First-principles data

Formula	System	Method	Ni-C bond length in the transition state (breaking bond) [Å]	Imaginary frequency of the transition state (magnitude, rigid slab) [cm^-1]	Bader charge on the adsorbate in the transition state (net) [e]	ΔZPE‡ (forward) [eV]
reaction NiCp(NO)* → Ni(NO)* + (Cp)* on Ni/Si-terminated NiSi(111) precovered with 7.8 Ni per nm²	supercell area of 1.16 nm²	rev-vdW-DF2	2.68	61	-0.65	-0.01